Ir(111) surface reaction between an adsorbed hfac ligand and N2H4* that produces H(hfac)* and NH2NH*, Hhfac: hexafluoroacetylacetone (enol), hfac: hexafluoroacetylacetonate; harmonic transition-state theory on rev-vdW-DF2 (remark: this method missed its lab check on barriers; a lower minimum lies just before the saddle); log10(kf/s⁻¹) at 200 °C, per site at unit coverages 13.0; log10(kf/s⁻¹) at 300 °C, per site at unit coverages 13.1; log10(kf/s⁻¹) at 400 °C, per site at unit coverages 13.1
InGaZnO4 with an amorphous structure, Ga atom (neighbours O at 1.82, 1.86 and 1.90 Å; H at 1.60 Å; nearest metal In at 3.17 Å; 1.6 Å from the defect) at an O vacancy holding one H (charge 0; as H on metal; the missing O was bonded to 1 In, 1 Ga and 1 Zn; nearest metals Ga at 1.8 Å, In at 2.0 Å, Zn at 2.5 Å, Zn at 2.8 Å and Ga at 3.6 Å); LAK on r²SCAN geometries (remark: not checked against measurements; a learned potential made the glass; it may ionize in a larger cell; the isotropic part lacks core polarization; this form is never the stable one in HSE06); isotropic hyperfine coupling a_iso of gallium-69 -112 MHz; ⁶⁹Ga hyperfine tensor eigenvalue closest to zero -97.0 MHz; intermediate-magnitude principal component of the gallium-69 hyperfine interaction -117 MHz; ⁶⁹Ga hyperfine coupling Azz (largest-magnitude principal value) -122 MHz
β-silicon nitride (No. 176), hydrogen-phosphorus pair (H_{i}–P_{Si}), charge +1, spin 1/2, about C1 symmetry, nucleus: Si with 4 N at 1.72 to 1.78 Å, 2.7 Å from the atom with the most spin, mean of 2 alike; PBEsol on HSE06 geometries (remark: this charge is never the stable one); spin-up minus spin-down electron count in the atom's Voronoi cell 0.000 electrons
Ru in place of one Mo atom 5.2 Å below the Mo(111) surface; BEEF-vdW on rescaled rev-vdW-DF2 geometries (remark: the same calculation in rev-vdW-DF2 missed its lab check on pure metals); substitutional energy of Ru at the Mo site (μ_Ru and μ_Mo from the pure solids) 0.54 eV